Calculated properties

According to r²SCAN+rVV10 on rescaled rev-vdW-DF2 geometries, Ta substituted for a single top-layer Si atom at the Si/Ti-terminated (131) face of C54-structured TiSi₂ (crystal axes a, b, c in order of increasing length) (remark: the same calculation in rev-vdW-DF2 missed its lab check on pure metals) has a formation energy of substitutional Ta on the Si site (referenced to the elemental solids) of 1.82 eV and a segregation energy ΔE_seg referenced to a like site 4.6 Å beneath the surface (negative values favour this site) of 0.24 eV.